Simulation summary

[optB86b-vdW] trigonal C2SiW [P3m1], (11-20) face, t_film = 7.7 Å (remark: doubtful: it includes the strain energy of another functional's geometry): E_surf = 2.38 J/m2